crystal  space group  system  method  remark  result
non-crystalline ZnSnO₃  -  reaction Zn-O + NH3 → Zn-NH2 + H-O of one molecule with one Zn-O bond, Zn–O scission at a site chosen as representative, 2.1 Å bond, target Zn bound to 6 O, leaving-group O shared by 3 Zn and 1 Sn at 89°, 107° and 148° to the cleaved bond  PBE0-D3(BJ) on r2SCAN+rVV10 geometries  a learned potential made the glass  computed band gap E_g at Γ of the pristine host (no molecule present) 3.13 eV; computed cell bandgap at the Γ point with the molecule adjacent, prior to reaction 2.80 eV; computed E_g (Γ point, TS) 2.57 eV; computed zone-center band gap of the reacted supercell 2.41 eV
Si(100)-2×1 fully covered by H-Si-Si-H dimers  -  one impact of a neutral 50 eV Ar atom, incident along the normal, aimed at a point 0.1 Å from the middle of the widest gap between the top atoms, on a line that passes 1.91 Å from Si 1.2 Å below the top and 0.15 Å from Si 2.5 Å below the top, slab at 0 K, depth below the host's uppermost atom (above it counts as negative)  r2SCAN molecular dynamics  one trajectory, not a mean  distance from the projectile to the nearest atom at 0.8 fs 3.03 Å; distance from the projectile to the nearest atom at 5 fs 2.80 Å; distance from the projectile to the nearest atom at 9.2 fs 2.73 Å; distance from the projectile to the nearest atom at 13.4 fs 2.80 Å; distance from the projectile to the nearest atom at 17.6 fs 2.38 Å; distance from the projectile to the nearest atom at 22 fs 1.99 Å
Bi3SbTe6  R-3m  interstitial Mg, an ordered alloy, with the pure elements as reservoirs  r2SCAN+rVV10 with HSE06 band edges  a lower state may be missing; not checked against measurements  formation energy with the Fermi level at midgap -1.04 eV; most stable charge state with the Fermi level at midgap 2 e
gaseous ScH(NEtMe)2  -  name: bis(ethylmethylamido)hydridoscandium  binary-encounter-Bethe (BEB) theory on Hartree-Fock orbitals with an ωB97M-V threshold  not checked against measurements  total electron-impact ionization cross section at 50 eV 23.4 Å²; total electron-impact ionization cross section at 70 eV 24.8 Å²; total electron-impact ionization cross section at 100 eV 24.2 Å²; total electron-impact ionization cross section at 200 eV 19.2 Å²; total electron-impact ionization cross section at 500 eV 11.3 Å²; total electron-impact ionization cross section at 1000 eV 6.84 Å²
a-In-Ga-O (cation ratio In:Ga = 1:2)  -  O atom (bonded to 2 In and 2 Ga; 3.64 Å from the defect) at interstitial H (charge +1; as a hydroxyl; nearest metals Ga at 2.3 Å, Ga at 2.4 Å, In at 2.5 Å, Ga at 3.0 Å and In at 3.0 Å)  HSE06 on r2SCAN geometries  such values missed their lab check; a learned potential made the glass  NQCC C_Q for ¹⁷O -2.07 MHz
S-vacancy–2H complex near the interface of an amorphous Al₂O₃ overlayer on monolayer MoS₂  -  located in the single layer of MoS₂, 1.5 Å off interface #1  r2SCAN+rVV10  one site in one model; one charge is only metastable; the same calculation in HSE06 missed its lab check  E(0/-1) − E_v, 1L-MoS₂ 1.89 eV
amorphous phase of In-Ga-Zn-O with 1:4:1 cation stoichiometry  -  Ga atom (bonded to 4 O; 3.25 Å from the defect) at an O vacancy holding one H (charge +1; as H on metal; the missing O was bonded to 1 In and 3 Ga; nearest metals Ga at 1.9 Å, Ga at 2.1 Å, Ga at 2.5 Å, In at 2.5 Å and Ga at 3.2 Å)  r²SCAN  such values missed their lab check; a learned potential made the glass  C_Q (e²qQ/h) of ⁷¹Ga 26.2 MHz; EFG tensor asymmetry 0.18
reactant-side complex along the gas-phase abstraction path from Hf(CH₃O)₄ + NH₂ to Hf(CH₃O)₃(HCHO) + NH₃  -  multiplicity: doublet  PBE0-D3(BJ)//ωB97X-D3(BJ)  not checked against measurements  enthalpy change from the free reactants at 298 K -41.6 kJ mol⁻¹
a-Ga-Zn-O (cation ratio Ga:Zn = 2:1)  -  O atom (bonded to 3 Ga and 1 Zn at 1.89 to 2.41 Å), pristine structure from quench run 7  LAK on r2SCAN geometries  such values missed their lab check; a learned potential made the glass  NQCC C_Q for ¹⁷O 3.28 MHz
the aqueous cleavage of the Si-H bond of SiH(SiH3)2-H (a cluster model of silicon) by OH⁻ with N(CH3)4⁺  -  3 further explicit waters, etchant at 1 mol/L, its parts already together, associative path  LC-ωPBE-D3(BJ)/SMD//B3LYP-D4  this method missed its lab check; rough, as its top isn't a saddle  lg(k/s⁻¹) per bond from Eyring theory at 25 °C and c(preassociated etchant) = 1 mol/L -0.2
β-Si₃N₄(0001) with surface densities of 6.0 nm⁻² for NH₂ and 6.0 nm⁻² for NH  -  band of the C-C stretch of CH2 bonded to two C (mixed with the bend of CH bonded to two C and Ru; C-C stretch of CH bonded to two C and Ru; one mode per cell) at the reacting site after the step Ru(chd)(CO)3 → Ru(chd)(CO)2* + CO (chd = 1,3-cyclohexadiene), 1.5 nm² surface cell  r2SCAN+rVV10  such values missed their lab check in r2SCAN+rVV10; the product may have lower forms  harmonic vibrational wavenumber ν̃ 890 cm^-1; harmonic wavenumber ν̃ of the deuterated analogue (D instead of H) 721 cm^-1
diamond-cubic Ge  -  substitutional platinum dopant (PtGe), at the measured lattice, charge -1, spin 1/2, about Cs symmetry, nucleus: Ge with 1 Pt at 2.37 Å and 3 Ge at 2.40 to 2.49 Å, 2.37 Å from the atom with the most spin  PBEsol on HSE06 geometries  not a gapped ground state in this method; sensitive to the k-mesh  spin density integrated over the atom's Voronoi cell 0.007 electrons
hydroxylated α-Al2O3(0001), with 15.3 bridging OH per nm²  -  band of the bend of OH bonded to two Al (the highest in wavenumber of 3 such; one mode per cell) at the reacting site before the step O-H* + SiPh(OMe)3 → O-SiPh(OMe)2* + MeOH, 1.4 nm² cell  GGA-PBEsol  not checked against measurements; rough, from few k-points  IR band intensity per simulation cell (sum over both field directions parallel to the surface) 37 km/mol
amorphous TiSi2O6  -  reaction Si-O + H2O → Si-OH + H-O of one molecule with one Si-O bond, at one 1.61 Å bond picked as typical, with the attacked Si bonded to 4 O, and the leaving O to 1 Si and 1 Ti at an angle of 139° to the bond  r2SCAN+rVV10  barely checked against measurements; a learned potential made the glass; other bonds change too; probably about 0.2 eV too low, to judge by coupled cluster on molecules; the search is unsure in glasses with a metal; the attacked bond doesn't fully break; a higher saddle may lie on the way  ΔE‡ relative to the molecule's lowest minimum beside the bond 1.35 eV
4H-SiC  -  magnesium–oxygen defect pair (Mg_Si–Oᵢ), 4H polytype, charge -1, spin 1/2, on the quasi-cubic site of Si, about Cs symmetry, nucleus: Si with 4 C at 1.85 to 1.89 Å, 4.46 Å from the atom with the most spin, mean of 2 alike  DD-PBE0 on HSE06 geometries  the isotropic part lacks core polarization  ²⁹Si Fermi contact term -11.6 MHz; ²⁹Si anisotropic hyperfine parameter b (with A∥ = a + 2b) -1.52 MHz
surface reaction CH₃CH(CH₃)OH* → CH₃CH(CH₂)OH* + H* on the (111) face of iridium at an initial methylcyclopentadienyl (MeCp) coverage of 1.9 nm⁻²  -  supercell area of 1.61 nm²  rev-vdW-DF2  this method missed its lab check on clean surfaces' barriers; it binds differently on the clean surface; the clean surface's cell may differ in width  transition-state energy relative to that on the clean surface, both referenced to the gas phase 0.34 eV
Sb_n cluster (n = 2) on silylated α-cristobalite SiO₂(101) (OSiMe3 coverage 2.4 nm⁻², OH coverage 2.4 nm⁻²)  -  energetically preferred flat adsorption geometry  r2SCAN+rVV10  -  shortest intracluster Sb–Sb distance 2.48 Å; d_min to surface H 3.35 Å; cluster net charge from Bader analysis 0.05 e; net Hirshfeld spin moment of the cluster 0.0 Bohr magnetons; cluster–support adhesion energy, E_adh (gas-phase cluster fixed in the adsorbed geometry as reference, positive for binding) 0.26 eV
BN  -  N primary knock-on atom (PKA), h-BN structure, bonded to 3 B, 192-atom cell, 0 K, r2SCAN+rVV10 lattice parameters, PKA direction [1 -0.27 -0.73 -0.74] in four-index notation, 64° off-bond, 0.7 Å impact parameter on the B atom 4.0 Å ahead  r2SCAN molecular dynamics  -  highest kinetic energy reached by any atom except the primary knock-on atom after a recoil of 11.9 eV 1.1 eV; highest kinetic energy reached by any atom except the primary knock-on atom after a recoil of 14.3 eV 1.3 eV; highest kinetic energy reached by any atom except the primary knock-on atom after a recoil of 17.2 eV 1.7 eV; highest kinetic energy reached by any atom except the primary knock-on atom after a recoil of 20.6 eV 1.8 eV; highest kinetic energy reached by any atom except the primary knock-on atom after a recoil of 24.8 eV 2.3 eV; highest kinetic energy reached by any atom except the primary knock-on atom after a recoil of 27.1 eV 3.0 eV
gas-phase protolysis of the Ta–Cp bond in TaCp(CO)4 by HBr, giving TaBr(CO)₄ + CpH  -  -  ωB97X-D3(BJ)  -  entropy change from separated reactants to the transition state on the singlet potential energy surface at 298 K and 1 bar -153.5 J/(mol K); ZPE contribution to ΔH‡ relative to the separated reactants on the singlet surface 3.7 kJ mol⁻¹
a Si dangling bond (backed by three O) near the interface of nitrided SiO2 on Si0.75Ge0.25(110) strained to Si  -  6.1 Å into the amorphous SiO2 from interface 1, total charge 0, reaction: Si• + HF → Si-F + H  HSE  one path at one site in one model; not checked against measurements  reaction energy for infinitely separated reactants and products -0.97 eV
clean Cu(111)  -  surface Cu atom (bonded to 9 Cu, and to Sn of the adsorbate; level with the adsorbate-free surface's top heavy atom; one of 3 alike) beside reacted SnH4 (split into H2Sn (on Cu) and 2 × H (on Cu)), coverage = 1.14/nm2  r2SCAN+rVV10  other products may be lower  smallest bond length d(Cu–Cu) 2.47 Å; longest Cu-Cu bond distance 2.56 Å; surface–adsorbate Cu–Sn bond length 2.59 Å
InP  No. 216  ordered B-for-In substitution (1 per 8 In sites), In₇BP₈ (F4̄3m), uncharged cell, pure shear stress on (111) along [112̄], other stresses zero  r²SCAN  not checked against measurements; earlier instabilities weren't tested; the crystal gives way abruptly  ideal shear strength (ISS) taken as the first peak in true stress 4.39 GPa; critical engineering shear strain at the stress peak 29.8 %
HfZrO₄  No. 4  rhenium dopant on a zirconium site (ReZr), ordered alloy  DD-RSH-CAM  -  closest rhenium–oxygen distance, charge state +3 1.74 Å; off-center displacement of Re (charge state +3) 0.07 Å; closest rhenium–oxygen distance, charge state +2 1.82 Å; off-center displacement of Re (charge state +2) 0.04 Å; closest rhenium–oxygen distance, charge state +1 1.94 Å; off-center displacement of Re (charge state +1) 0.06 Å
Sr₅Zr₄O₁₃  No. 36  -  r2SCAN+rVV10 with PBEsol's Born charges and ε∞  not checked against measurements  low-frequency dielectric constant (at 0 K) 29.1